Computed values

r2SCAN run on Sr6SeTe5 [C2/m], neutral Se-on-Te antisite (site 3 of 3), 36-atom cell, from the pure elements finished: formation energy = -0.6 eV
HSE06 run on CaSiN2 (calcium silicon nitride) [Pna21], substitutional C on the N site (site 1 of 2), 1 out of 16 (remark: doubtful: it includes the strain energy of another functional's geometry) finished: substitution energy = 4.1 eV